First-principles data

HSE06 ΔSCF on r2SCAN+rVV10 geometries gives a Si atom (in C4H12NSi; bonded to 2 H and N, and to O of the surface) of the adsorbed product of the step O-H* + SiH2(NHtBu)2 → O-SiH2(NHtBu)* + tBuNH2 on hydroxylated α-Al₂O₃(0001) surface with 15.3 bridging OH groups per nm² (θ = 0.73 nm⁻²) (remark: not checked against measurements; the product may have lower forms) a core-level Si 2p3/2 binding-energy shift (relative to Si bonded to 2 H and 2 N in gaseous SiH2(NHtBu)2) of -0.72 eV.